In-Ga-O in the amorphous phase (In:Ga at. ratio 1:5), O atom (bonded to 2 In and 2 Ga; 3.15 Å from the defect) at interstitial H (charge -1; as a hydroxyl; nearest metals In at 2.5 Å, Ga at 2.6 Å, Ga at 2.6 Å, In at 3.0 Å and Ga at 3.2 Å) by LAK on r²SCAN geometries (remark: such values missed their lab check; a learned potential made the glass; metals trap two of the electrons, and in HSE06 such forms are almost never as stable as charge +1) -> C_Q(¹⁷O) -4.44 MHz
amorphous In-Zn oxide (In:Zn = 1:2), O atom (bonded to 4 Zn at 1.93 to 2.17 Å), defect-free, quenched sample 3 by r²SCAN with semicore states (remark: such values missed their lab check; a learned potential made the glass) -> C_Q(¹⁷O) -2.58 MHz
amorphous indium gallium zinc oxide with an atomic ratio of In:Ga:Zn = 1:1:2, O atom (bonded to 1 In, 1 Ga and 2 Zn; 3.48 Å from the defect) at interstitial H (charge +1; as a hydroxyl; nearest metals Zn at 2.4 Å, In at 2.6 Å, In at 2.7 Å, Zn at 2.9 Å and Zn at 3.0 Å) by HSE06 on r²SCAN geometries (remark: such values missed their lab check; a learned potential made the glass) -> C_Q(¹⁷O) -1.59 MHz
amorphous indium gallium zinc oxide with an atomic ratio of In:Ga:Zn = 5:1:6, O atom (bonded to 1 In and 2 Zn; to 2 In and 2 Zn without the defect; 2.69 Å from the defect) at an O vacancy (charge +2; the missing O was bonded to 4 Zn; nearest metals Zn at 2.0 Å, Zn at 2.1 Å, Zn at 2.1 Å, Zn at 2.3 Å and Ga at 3.3 Å) by HSE06 on r²SCAN geometries (remark: such values missed their lab check; a learned potential made the glass) -> C_Q(¹⁷O) -5.37 MHz
InGaZnO₄ in the amorphous state, O atom (bonded to 2 In and 2 Zn; 3.22 Å from the defect) at an O vacancy with one H 3.5 Å away (charge -1; as H on metal; the missing O was bonded to 3 In and 1 Ga; the metals nearest to the vacant site are In at 1.6 Å, In at 1.8 Å, In at 2.2 Å, Zn at 3.5 Å and Ga at 3.6 Å) by r²SCAN (remark: such values missed their lab check; a learned potential made the glass; metals trap two of the electrons, and in HSE06 such forms are almost never as stable as charge +1) -> C_Q(¹⁷O) -2.38 MHz, η_Q 0.66
amorphous In-Ga oxide (In:Ga = 3:1), O atom (bonded to 3 In at 2.04 to 2.21 Å), defect-free, quenched sample 5 by r²SCAN with semicore states (remark: such values missed their lab check; a learned potential made the glass; the sign means little, as η is near 1) -> C_Q(¹⁷O) -4.32 MHz
Ga-Zn-O in the amorphous phase (Ga:Zn at. ratio 1:1), O atom (bonded to 2 Ga and 1 Zn; 2.49 Å from the defect) at interstitial H (charge -1; as H on metal; nearest metals Zn at 1.6 Å, Ga at 2.1 Å, Ga at 2.4 Å, Zn at 3.0 Å and Zn at 3.1 Å) by LAK on r²SCAN geometries (remark: such values missed their lab check; a learned potential made the glass; usually not the lowest form at this charge) -> C_Q(¹⁷O) 4.59 MHz
amorphous indium gallium zinc oxide with an atomic ratio of In:Ga:Zn = 2:3:1, O atom (bonded to 4 In; 3.00 Å from the defect) at an O vacancy (charge 0; the missing O was bonded to 1 In and 2 Ga; nearest metals Ga at 1.7 Å, Ga at 1.8 Å, In at 2.6 Å, In at 3.2 Å and Zn at 3.5 Å) by r²SCAN (remark: such values missed their lab check; a learned potential made the glass) -> C_Q(¹⁷O) 1.39 MHz, η_Q 0.42
amorphous indium gallium zinc oxide with an atomic ratio of In:Ga:Zn = 3:1:1, O atom (bonded to 3 In; 3.94 Å from the defect) at interstitial H (charge -1; as H on metal; nearest metals In at 1.9 Å, In at 2.2 Å, Ga at 2.8 Å, Zn at 2.9 Å and In at 2.9 Å) by HSE06 on r²SCAN geometries (remark: such values missed their lab check; a learned potential made the glass; usually not the lowest form at this charge) -> C_Q(¹⁷O) 4.06 MHz
In-Ga-O in the amorphous phase (In:Ga at. ratio 1:1), O atom (of a hydroxyl; neighbours Ga at 1.94 Å (which has 4 O), In at 2.28 Å (6 O), In at 2.40 Å (4 O); H at 1.004 Å; 1.0 Å from the defect) at interstitial H (charge -1; as a hydroxyl; nearest metals Ga at 2.3 Å, Ga at 2.6 Å, In at 2.6 Å, Ga at 2.6 Å and In at 2.7 Å) by HSE06 on r²SCAN geometries (remark: such values missed their lab check; a learned potential made the glass; metals trap two of the electrons, and in HSE06 such forms are almost never as stable as charge +1; includes a lasting rearrangement of the glass; the sign means little, as η is near 1) -> C_Q(¹⁷O) -3.94 MHz, η_Q 0.94
amorphous Ga-Zn oxide (Ga:Zn = 5:1), O atom (bonded to 3 Ga; 3.76 Å from the defect) at interstitial H (charge +1; as a hydroxyl; nearest metals Ga at 2.5 Å, Ga at 2.6 Å, Ga at 3.1 Å, Ga at 3.4 Å and Ga at 3.5 Å) by HSE06 on r²SCAN geometries (remark: such values missed their lab check; a learned potential made the glass) -> C_Q(¹⁷O) 5.78 MHz
In-Zn-O in the amorphous phase (In:Zn at. ratio 2:1), O atom (bonded to 4 In; 3.52 Å from the defect) at an O vacancy holding two H (charge 0; as two H on metals; the missing O was bonded to 4 In; nearest metals In at 1.7 Å, In at 2.4 Å, In at 2.4 Å, In at 2.8 Å and Zn at 3.7 Å) by r²SCAN (remark: such values missed their lab check; a learned potential made the glass; includes a lasting rearrangement of the glass) -> C_Q(¹⁷O) -2.30 MHz, η_Q 0.82
In-Zn-O in the amorphous phase (In:Zn at. ratio 1:5), O atom (bonded to 2 In and 2 Zn; 2.97 Å from the defect) at an O vacancy with one H 2.6 Å away (charge +1; as H on metal; the missing O was bonded to 1 In and 3 Zn; the metals nearest to the vacant site are Zn at 2.4 Å, Zn at 2.6 Å, Zn at 2.7 Å, In at 2.9 Å and Zn at 3.1 Å) by HSE06 on r²SCAN geometries (remark: such values missed their lab check; a learned potential made the glass; includes a lasting rearrangement of the glass) -> C_Q(¹⁷O) -1.65 MHz
In-Zn-O in the amorphous phase (In:Zn at. ratio 1:1), O atom (bonded to 1 In and 3 Zn; 3.10 Å from the defect) at an O vacancy with one H 2.3 Å away (charge -1; as H on metal; the missing O was bonded to 1 In and 3 Zn; the metals nearest to the vacant site are In at 1.5 Å, Zn at 1.7 Å, Zn at 1.9 Å, Zn at 2.4 Å and Zn at 3.4 Å) by HSE06 on r²SCAN geometries (remark: such values missed their lab check; a learned potential made the glass; it may ionize in a larger cell; metals trap two of the electrons, and in HSE06 such forms are almost never as stable as charge +1) -> C_Q(¹⁷O) -2.36 MHz
In-Zn-O in the amorphous phase (In:Zn at. ratio 5:1), O atom (neighbours In at 2.07 Å (which has 5 O), In at 2.07 Å (6 O), In at 2.26 Å (6 O), In at 2.48 Å (6 O); 2.74 Å from the defect) at an O vacancy (charge +2; the missing O was bonded to 1 In and 2 Zn; nearest metals In at 2.2 Å, Zn at 2.3 Å, Zn at 2.5 Å, In at 3.2 Å and In at 3.7 Å) by HSE06 on r²SCAN geometries (remark: such values missed their lab check; a learned potential made the glass) -> C_Q(¹⁷O) 3.54 MHz, η_Q 0.63
amorphous In-Ga-Zn oxide (In:Ga:Zn = 2:1:3), O atom (bonded to 1 In, 1 Ga and 1 Zn; 3.02 Å from the defect) at interstitial H (charge +1; as a hydroxyl; nearest metals Zn at 2.4 Å, In at 2.5 Å, Zn at 2.7 Å, In at 2.7 Å and Ga at 3.0 Å) by LAK on r²SCAN geometries (remark: such values missed their lab check; a learned potential made the glass; includes a lasting rearrangement of the glass) -> C_Q(¹⁷O) 4.79 MHz
amorphous indium gallium zinc oxide with an atomic ratio of In:Ga:Zn = 1:4:1, O atom (bonded to 2 Ga and 1 Zn; 3.88 Å from the defect) at an O vacancy (charge 0; the missing O was bonded to 3 Ga; nearest metals Ga at 1.2 Å, Ga at 1.7 Å, Ga at 3.0 Å, Zn at 3.1 Å and Ga at 3.5 Å) by r²SCAN (remark: such values missed their lab check; a learned potential made the glass) -> C_Q(¹⁷O) 5.70 MHz, η_Q 0.44
In-Ga-O in the amorphous phase (In:Ga at. ratio 1:2), O atom (bonded to 1 In and 2 Ga; 3.92 Å from the defect) at an O vacancy (charge +2; the missing O was bonded to 3 Ga; nearest metals Ga at 1.9 Å, Ga at 2.1 Å, Ga at 2.4 Å, Ga at 3.1 Å and In at 3.3 Å) by LAK on r²SCAN geometries (remark: such values missed their lab check; a learned potential made the glass) -> C_Q(¹⁷O) 5.61 MHz
amorphous indium gallium zinc oxide with an atomic ratio of In:Ga:Zn = 3:2:1, O atom (bonded to 2 In, 1 Ga and 1 Zn at 1.91 to 2.24 Å), pristine structure from quench run 4 by LAK on r²SCAN geometries (remark: such values missed their lab check; a learned potential made the glass) -> C_Q(¹⁷O) 3.10 MHz
amorphous indium gallium zinc oxide with an atomic ratio of In:Ga:Zn = 1:3:6, O atom (bonded to 4 Zn; to 3 Zn without the defect; 2.59 Å from the defect) at interstitial H (charge -1; as H on metal; nearest metals Zn at 1.7 Å, Zn at 1.9 Å, Zn at 2.0 Å, Zn at 3.1 Å and Zn at 3.4 Å) by HSE06 on r²SCAN geometries (remark: such values missed their lab check; a learned potential made the glass; usually not the lowest form at this charge; includes a lasting rearrangement of the glass; the sign means little, as η is near 1) -> C_Q(¹⁷O) -2.99 MHz
amorphous indium gallium zinc oxide with an atomic ratio of In:Ga:Zn = 5:1:3, O atom (neighbours Ga at 1.86 Å (which has 4 O), In at 2.11 Å (5 O), In at 2.29 Å (5 O), In at 2.53 Å (6 O); 2.48 Å from the defect) at interstitial H (charge -1; as H on metal; nearest metals Zn at 1.7 Å, In at 1.9 Å, Zn at 2.5 Å, Ga at 2.9 Å and In at 3.2 Å) by HSE06 on r²SCAN geometries (remark: such values missed their lab check; a learned potential made the glass; usually not the lowest form at this charge) -> C_Q(¹⁷O) 4.22 MHz, η_Q 0.73
Ga-Zn-O in the amorphous phase (Ga:Zn at. ratio 1:5), O atom (neighbours Zn at 1.90 Å (which has 4 O), Zn at 1.92 Å (5 O), Zn at 1.96 Å (4 O); 2.74 Å from the defect) at an O vacancy holding two H (charge 0; as two H on metals; the missing O was bonded to 1 Ga and 3 Zn; nearest metals Ga at 1.6 Å, Zn at 2.1 Å, Zn at 2.2 Å, Zn at 3.0 Å and Zn at 3.5 Å) by r²SCAN (remark: such values missed their lab check; a learned potential made the glass; includes a lasting rearrangement of the glass) -> C_Q(¹⁷O) -4.08 MHz, η_Q 0.62
amorphous In-Ga-Zn oxide (In:Ga:Zn = 1:2:1), O atom (bonded to 1 Ga and 2 Zn at 1.82 to 1.93 Å) (the lower in coupling of 2 such), defect-free, quenched sample 6 by r²SCAN with semicore states (remark: such values missed their lab check; a learned potential made the glass) -> C_Q(¹⁷O) 4.83 MHz
amorphous indium gallium zinc oxide with an atomic ratio of In:Ga:Zn = 1:1:4, O atom (bonded to 3 Zn at 1.94 to 1.95 Å), pristine structure from quench run 6 by LAK on r²SCAN geometries (remark: such values missed their lab check; a learned potential made the glass; the sign means little, as η is near 1) -> C_Q(¹⁷O) -2.00 MHz